First-principles data

| crystal | symmetry | system | theory | result |
|---|---|---|---|---|
| SrMg4AgIn2 | R-3m | - | r2SCAN | bare intraband plasma frequency ħω_p 4.01 eV; minimum principal-axis bare plasma energy ħω_p,min 3.77 eV; first (lowest) plasmon energy 10.41 eV; plasmonic figure of merit −ε′/ε″ at 633 nm 0.43; absorptance averaged over the solar spectrum in the opaque limit 30 %; daylight transmittance of a 10 nm film 13 % |
| Sr2Pd9Sn4 | P-3m1 | - | r2SCAN | Sr 4d projected DOS at the Fermi level (states/eV per Sr atom) 0.37; Pd 4d projected DOS at the Fermi level (states/eV per Pd atom) 0.28; Sn 5s projected DOS at the Fermi level (states/eV per Sn atom) 0.061; Sn 5p projected DOS at the Fermi level (states/eV per Sn atom) 0.52 |
| Th4GeAsS2 | P2/m | - | r2SCAN+rVV10 | reflectivity at 450 nm 27 %; reflectivity at 550 nm 34 %; reflectivity at 633 nm 37 %; reflectivity at 650 nm 38 % |
| Sc2TiRh5Si2 | P4/mbm | - | r2SCAN | real part of the dielectric constant at a wavelength of 633 nm 7.5; imaginary permittivity ε″ at 633 nm 17 |
| Y2ScSb2 | P4/mbm | - | r2SCAN+rVV10 | Y 4d electron count per atom (filled states) 2.2; DOS-weighted average of E − EF over occupied Y 4d states -2.29 eV; Sc 3d electron count per atom (filled states) 1.7; DOS-weighted average of E − EF over occupied Sc 3d states -1.49 eV; Sb 5s electron count per atom (filled states) 1.5; DOS-weighted average of E − EF over occupied Sb 5s states -9.93 eV |
| Bi2S6O21 | P-1 | - | r2SCAN shifted to the HSE06 gap + SOC | real part of the refractive index at 589 nm with the electric field 48° off the a axis 1.77; principal refractive index at 589 nm (axis inclined 41° to c) 1.78; refractive index n along b* at 589 nm 1.81 |
| Ga2GeBi | I-42d | - | r2SCAN+rVV10 | Ga 4s electron count per atom (filled states) 1.1; DOS-weighted average of E − EF over occupied Ga 4s states -6.08 eV; Ga 4p electron count per atom (filled states) 1.9; Ge 4s electron count per atom (filled states) 1.3; DOS-weighted average of E − EF over occupied Ge 4s states -8.34 eV; Ge 4p electron count per atom (filled states) 2.8 |
| Sr2CuO2I2 | I4/mmm | - | r2SCAN+U+rVV10 | magnitude of e²qQ/h at the Cu site 55.7 MHz; highest nuclear quadrupole resonance frequency of copper 27.8 MHz; EFG Vzz (O) 11.1 ×10²¹ V/m²; ηQ(O) 0.28; magnitude of e²qQ/h at the O site 6.87 MHz; highest nuclear quadrupole resonance frequency of oxygen 2.03 MHz |
| Ba4Ti3O10 | Fmm2 | - | r2SCAN | B/G 1.88; compressional wave velocity 5.50 km/s; sound velocity vT (shear mode) 3.07 km/s; average elastic wave velocity vm 3.41 km/s; θD 422 K; minimum phonon thermal conductivity 1.1 W/(m·K) |
| Tl(BF4)F | P-1 | - | r2SCAN | mean Bader basin volume V_Bader of Tl 22.9 Å3; mean Bader basin volume V_Bader of B 1.0 Å3; mean Bader basin volume V_Bader of F 15.5 Å3 |
| Rb3U4O12 | R-3m | - | HSE06 | max abs(m) in U atomic spheres 0.91 μ_B |
| PaIrS4 | Cccm | Mössbauer signal from 193Ir nuclei | r2SCAN | Ir Mössbauer isomer shift with respect to iridium metal -1.03 mm/s |